Calculated properties

MoAl2O6 (space group P42/mnm) / DFT-PBE / C13: 126.2 GPa / C33: 467.1 GPa / C44: 127.0 GPa / Hill-averaged Poisson ratio: 0.253 / vL (polycrystal): 8.980 km/s / isotropic aggregate VS: 5.163 km/s
Hf2Ta3WC6 (space group C2), +2% uniaxial strain along [100], other dimensions held / SevenNet-l3i5 (machine-learned potential) / E_strained − E_unstrained: 6.556 meV per atom / uniaxial stress (tension positive): 8.947 GPa
TaNb5N6 (space group P-62m), -0.8% biaxial strain in the (0001) plane / DFT-PBEsol / DOS within ~0.4 eV of EF: 0.192 states/eV per atom / E_strained − E_unstrained: 3.361 meV per atom / ⟨σ∥⟩ (tension positive): -6.210 GPa
IrSi (iridium monosilicide) (space group P63mc) / DFT-r2SCAN / DOS within ~0.2 eV of EF: 0.487 states/eV per atom / Fermi velocity averaged over the Fermi surface: 6.199 10⁵ m/s
WNbTe4 (space group Pmn21), +2.4% biaxial (100) strain at constant perpendicular cell length / PBE+D3(BJ) / calculated bandgap energy: 0.0 eV
HfGeSi4N8 (space group R3m) / DFT-PBE (remark: doubtful) / unit-cell parameter c: 14.27 Å
NbInBa4O8 (space group C2/m), +2% biaxial strain parallel to (100) / DFT-PBE / E_strained − E_unstrained: 6.206 meV per atom / ⟨σ∥⟩ (tension positive): 3.001 GPa
Na (space group P63/mmc) / WC / calculated bandgap energy: 0.0 eV; vs measured: Na (phase not stated): band gap 0 eV (a metal, no gap)
PbTlMg10 (space group C2) / DFT (LDA) / DOS within ~0.4 eV of EF: 0.417 states/eV per atom
B2 MnAu (space group Pm-3m), +1.5% biaxial strain in the (111) plane / DFT-PBE / cell volume per atom: 17 Å³ per atom
Ga2AlNSb2 (space group I-4m2), -2% biaxial strain in the (110) plane / DFT-PBE / cell volume per atom: 23 Å³ per atom
Zr3Si3N8 (space group Pm) / DFT-PBE / conduction-band effective mass: 0.86 m_0
Sc5B2N7 (space group C2/m) / DFT-PBEsol / calculated lowest direct bandgap: 0.905 eV
NbSnCaKO6 (space group F-43m) / MACE-MPA-0 (machine-learned potential) / cell volume per atom: 13 Å³ per atom
2H-calcium digermanide / DFT-PBEsol / ΘD (elastic): 322.2 K
CsCl-type AgLa (space group Pm-3m) / PBEsol+U (remark: without LO-TO splitting) / highest optical phonon frequency at Γ: 104 cm-1